r2SCAN predicts that oxygen vacancy near the GeO$_2$/Ge(001) interface (5.1 Å into the amorphous GeO2 from interface 2, total charge +1, reaction: among the atoms of Ge-H-Ge, a step that breaks Ge-H and forms O-H) (remark: one path at one site in one model; a more direct path may be much lower; more than one step, with one saddle converged; only H's modes are counted; not checked against measurements) has a ZPE(TS) − ZPE(initial state), H isotope of -0.069 eV, a ΔZPE of the forward barrier for D of -0.049 eV, a zero-point energy correction to the reverse barrier for hydrogen of -0.149 eV, a ZPE correction to the reverse activation energy (D) of -0.105 eV, a ΔE$_{ZPE}$ (reaction, H) of 0.080 eV and a ZPE correction to ΔE$_{rxn}$ with D in place of H of 0.057 eV.
r2SCAN predicts that •Si≡(Ge,O,Si) dangling bond near the interface of the HfO$_2$/SiO$_2$/Si$_{0.5}$Ge$_{0.5}$(001) stack with the Si$_{0.5}$Ge$_{0.5}$ strained to Si (0.7 Å into the Si0.5Ge0.5 from interface 1, the upper (001) face of Si0.5Ge0.5 against SiO2, total charge 0, reaction: Si-H → H in one of that atom's back bonds) (remark: one path at one site in one model; the end is hardly a minimum; only H's modes are counted, with one too many at the saddle; the same calculation in HSE06 missed its lab check) has a ZPE(TS) − ZPE(initial state), H isotope of -0.042 eV, a ΔZPE of the forward barrier for D of -0.029 eV, a zero-point energy correction to the reverse barrier for hydrogen of -0.011 eV, a ZPE correction to the reverse activation energy (D) of -0.008 eV, a ΔE$_{ZPE}$ (reaction, H) of -0.030 eV and a ZPE correction to ΔE$_{rxn}$ with D in place of H of -0.021 eV.
r2SCAN gives a near-interfacial As-centered dangling bond in Al$_2$O$_3$-on-In$_{0.5}$Ga$_{0.5}$As(110) (back-bond atoms: 2 Ga, 1 In) (1.0 Å into the In0.5Ga0.5As from interface 1, the upper (110) face of In0.5Ga0.5As against Al2O3, total charge 0, reaction: among the atoms of As• + HCl, a step that breaks As-Ga, Al-O, Al-O, Al-O, Al-Cl and O-H and forms As-Cl, Ga-O, Al-O, Al-H, O-Al, Al-O and Al-H) (remark: one path at one site in one model; a more direct path may be much lower; may include a change elsewhere in the stack; the reactants have a lower arrangement; only H's modes are counted, with one too many at the saddle; not checked against measurements) a ZPE(TS) − ZPE(initial state), H isotope of -0.169 eV, a ΔZPE of the forward barrier for D of -0.119 eV, a zero-point energy correction to the reverse barrier for hydrogen of -0.112 eV, a ZPE correction to the reverse activation energy (D) of -0.080 eV, a ΔE$_{ZPE}$ (reaction, H) of -0.056 eV and a ZPE correction to ΔE$_{rxn}$ with D in place of H of -0.040 eV.
rev-vdW-DF2 predicts that Ir(acac)3* -> Ir(CH$_3$C(O)CC(CH$_3$)O)(acac)2* + H* on Ir(111), NH precoverage 3.7 per nm² (1.61 nm² cell, acac: acetylacetonate) (remark: the layer has a lower arrangement that the search missed; the layer rearranges into a higher form than its reference, and a lower one may exist; the search may have missed a lower arrangement of the layer) has a ZPE(TS) − ZPE(reactant state) of -0.15 eV.
r2SCAN gives a trivalent carbon defect bonded to three silicon atoms near the interface of SiO$_2$ on the polar faces of 4H-SiC (0.8 Å into the 4H-SiC from interface 2, the C face, (000-1), of 4H-SiC against SiO2, total charge 0, reaction: C-H → bare C + H on a nearby anion) (remark: one path at one site in one model; the products have a lower arrangement; only H's modes are counted; the same calculation in HSE06 missed its lab check) a ZPE(TS) − ZPE(initial state), H isotope of -0.024 eV, a ΔZPE of the forward barrier for D of -0.017 eV, a zero-point energy correction to the reverse barrier for hydrogen of -0.024 eV, a ZPE correction to the reverse activation energy (D) of -0.017 eV, a ΔE$_{ZPE}$ (reaction, H) of 0.001 eV and a ZPE correction to ΔE$_{rxn}$ with D in place of H of 0.000 eV.
r2SCAN gives a Si dangling bond (backed by three Si, a centre of the Pb family) near the interface of SiO$_2$/Si(001) (model 3) (0.9 Å into the Si from interface 1, total charge 0, reaction: Si-H + HCl → Si-Cl + H2) (remark: one path at one site in one model; only H's modes are counted; not checked against measurements) a ZPE(TS) − ZPE(initial state), H isotope of -0.067 eV, a ΔZPE of the forward barrier for D of -0.047 eV, a zero-point energy correction to the reverse barrier for hydrogen of -0.026 eV, a ZPE correction to the reverse activation energy (D) of -0.018 eV, a ΔE$_{ZPE}$ (reaction, H) of -0.041 eV and a ZPE correction to ΔE$_{rxn}$ with D in place of H of -0.029 eV.
r2SCAN gives a Si dangling bond (backed by three Si) near the interface of HfO2 on Si(001) (0.6 Å into the Si from interface 1, the upper (001) face of Si against HfO2, total charge 0, reaction: Si• + HCl → Si-Cl + H) (remark: one path at one site in one model; the bonds that change differ from those named; the released atom ends up bonded, not free; more than one step, with one saddle converged; only H's modes are counted; not checked against measurements) a ZPE(TS) − ZPE(initial state), H isotope of -0.043 eV, a ΔZPE of the forward barrier for D of -0.030 eV, a zero-point energy correction to the reverse barrier for hydrogen of -0.123 eV, a ZPE correction to the reverse activation energy (D) of -0.087 eV, a ΔE$_{ZPE}$ (reaction, H) of 0.080 eV and a ZPE correction to ΔE$_{rxn}$ with D in place of H of 0.057 eV.
r2SCAN predicts that a Si dangling bond back-bonded to three O atoms near the interface of SiO$_2$ on Si$_{0.5}$Ge$_{0.5}$(001) strained to Si (3.6 Å into the amorphous SiO2 from interface 2, total charge 0, reaction: Si-H + HCl → Si-Cl + H2) (remark: one path at one site in one model; the products have a lower arrangement; only H's modes are counted; not checked against measurements) has a ZPE(TS) − ZPE(initial state), H isotope of -0.077 eV, a ΔZPE of the forward barrier for D of -0.054 eV, a zero-point energy correction to the reverse barrier for hydrogen of -0.015 eV, a ZPE correction to the reverse activation energy (D) of -0.010 eV, a ΔE$_{ZPE}$ (reaction, H) of -0.062 eV and a ZPE correction to ΔE$_{rxn}$ with D in place of H of -0.044 eV.
r2SCAN gives near-interfacial V_O in Si$_{0.75}$Ge$_{0.25}$(001)/SiO$_2$/HfO$_2$ (Si$_{0.75}$Ge$_{0.25}$ pseudomorphic to Si) (1.2 Å into the amorphous SiO2 from interface 1, the upper (001) face of Si0.75Ge0.25 against SiO2, total charge 0, reaction: Si-Si + HF → Si-F + H-Si) (remark: one path at one site in one model; may include a change elsewhere in the stack; only H's modes are counted, with one too many at the saddle; not checked against measurements) a ZPE(TS) − ZPE(initial state), H isotope of -0.126 eV, a ΔZPE of the forward barrier for D of -0.089 eV, a zero-point energy correction to the reverse barrier for hydrogen of -0.056 eV, a ZPE correction to the reverse activation energy (D) of -0.040 eV, a ΔE$_{ZPE}$ (reaction, H) of -0.069 eV and a ZPE correction to ΔE$_{rxn}$ with D in place of H of -0.049 eV.
r2SCAN predicts that a Ge3≡Ge• dangling bond near the HfO$_2$/Ge(001) interface (0.7 Å into the Ge from interface 2, the lower (001) face of Ge against HfO2, total charge 0, reaction: Ge-H + HF → Ge-F + H2) (remark: one path at one site in one model; an end point may not be fully relaxed; more than one step, with one saddle converged; the path dips below its start; HSE06 and r2SCAN have different tops; only H's modes are counted; not checked against measurements) has a ZPE(TS) − ZPE(initial state), H isotope of -0.087 eV, a ΔZPE of the forward barrier for D of -0.061 eV, a zero-point energy correction to the reverse barrier for hydrogen of 0.016 eV, a ZPE correction to the reverse activation energy (D) of 0.011 eV, a ΔE$_{ZPE}$ (reaction, H) of -0.102 eV and a ZPE correction to ΔE$_{rxn}$ with D in place of H of -0.072 eV.
r2SCAN predicts that oxygen vacancy (V_O) close to the interface between amorphous HfO$_2$ and amorphous InGaZnO$_4$ (5.6 Å into the amorphous HfO2 from interface 2, total charge +2, reaction: H in the O vacancy + H on a nearby anion → the vacancy + H2) (remark: one path at one site in one model; the H2 is bound to the site; the end is hardly a minimum; only one step of a longer route, starting from an intermediate; only H's modes are counted, with one too many at the saddle; not checked against measurements) has a ZPE(TS) − ZPE(initial state), H isotope of -0.076 eV, a ΔZPE of the forward barrier for D of -0.053 eV, a zero-point energy correction to the reverse barrier for hydrogen of -0.026 eV, a ZPE correction to the reverse activation energy (D) of -0.019 eV, a ΔE$_{ZPE}$ (reaction, H) of -0.049 eV and a ZPE correction to ΔE$_{rxn}$ with D in place of H of -0.035 eV.
r²SCAN+rVV10 gives an intact O site in the near-interface region of amorphous Al$_2$O$_3$ on SnO(001) (6.1 Å into the amorphous Al2O3 from interface 2, total charge +1, reaction: O-H → H on another O, sought towards the channel's middle) (remark: one path at one site in one model; only H's modes are counted, with one too many at the saddle; not checked against measurements) a ZPE(TS) − ZPE(initial state), H isotope of -0.049 eV, a ΔZPE of the forward barrier for D of -0.035 eV, a zero-point energy correction to the reverse barrier for hydrogen of -0.042 eV, a ZPE correction to the reverse activation energy (D) of -0.030 eV, a ΔE$_{ZPE}$ (reaction, H) of -0.006 eV and a ZPE correction to ΔE$_{rxn}$ with D in place of H of -0.005 eV.